Simulation summary

tetragonal AlPt5(110) surface [P4/mmm], 5.9 Å film | r2SCAN+SOC (remark: doubtful: it includes the strain energy of another functional's geometry) | surface energy 1.94 J/m²